At the HSE06 level, Mo2SiP (#31) shows a theoretical band-gap energy of 0.00 eV.
According to PBEsol+D3(BJ), Li10N3Br (#187) (+1% biaxial strain in the (0001) plane) has a cell volume per atom of 12.7 Å³/atom.
According to r2SCAN+SOC, LuCoIrGe2 (#119) has a mean density of states in a window of roughly ±0.2 eV centred on EF of 0.357 states/eV per atom.
At the rev-vdW-DF2 level, Y3Au2Ga (#123) shows an E_form of -0.84 eV atom⁻¹.
At the HSE06 level, LaAuGa6 (#123) (+1% biaxial strain in the (100) plane) shows a lowest optical phonon frequency at Γ (imaginary shown as negative) of 45.55 cm⁻¹.
At the mBEEF level, YPt2In (#225) shows a cell volume per atom of 19.0 Å³/atom.
At the PBEsol level, TaCu3 (#123) shows a theoretical band-gap energy of 0.00 eV.
At the PBEsol level, Cs3KAu4 (Pm-3m) shows a C44 of 1.79 GPa, a ν (Hill average) of 0.321, a polycrystalline P-wave velocity of 1.668 km/s, a polycrystalline shear wave velocity of 0.857 km/s and an elastic Debye temperature θD of 81.34 K.
According to PBEsol, BaSr5SSe3Te2 (#8) (-0.8% uniaxial strain along [100]) (remark: without LO-TO splitting) has a highest Γ-point phonon frequency of 189 cm⁻¹.
According to PBEsol, Hf2Sn (#65) has a cell volume per atom of 21.0 Å³/atom.
According to BEEF-vdW, Ti3Pt4 (#139) (+1.6% uniaxial strain along [100]) has a mean density of states in a window of roughly ±0.2 eV centred on EF of 0.859 states/eV per atom, an elastic strain energy of 0.731 meV atom⁻¹ and a uniaxial tensile stress (negative in compression) of 0.943 GPa.
At the HSE06 level, BaCu2Bi2 (#129) (remark: doubtful) shows a mean density of states in a window of roughly ±0.2 eV centred on EF of 0.297 states/eV per atom.
According to HISS+SOC, In3GaAs3Sb (#6) (+0.75% uniaxial strain along [001]) has a theoretical band-gap energy of 0.19 eV.
In the lab, unstrained SnTe (rock salt, Fm-3m) shows a = 6.32 Å and a density of 6410 kg/m³ (300 K). According to PBEsol, rock-salt stannous telluride (+1% biaxial strain in the (111) plane) has a cell parameter a of 6.292 angstrom, a crystallographic density Dx of 6.570 g/cm3, a ⟨dNN⟩ of 3.146 angstrom, a distance from tin to the closest atom in its first coordination shell of 3.146 angstrom, a largest Sn–ligand distance in the first coordination shell of 3.146 angstrom and a strain component in the direction normal to (111) of -1.019 %.
According to r²SCAN, NiAu2CuSn2 (#71) has a largest Ni–ligand distance in the first coordination shell of 2.884 angstrom.
At the r²SCAN level, B19 CdAu (Pmma) shows an electron-phonon resistivity at 300 K of 7.4 micro-ohm cm.